Computed values

A substitutional Pt impurity at the Pd site in ZrPdIn5 [P4/mmm] (1 in 4) was studied in HSE06, where its density of states within about 0.4 eV of the Fermi level equals 0.391 states/eV per atom.

A neutral vacant Ca site in CaMg2Cu4 [I4/mmm] (28-atom cell) was studied in HSE06, where its density of states within about 0.4 eV of the Fermi level equals 0.298 states/eV per atom.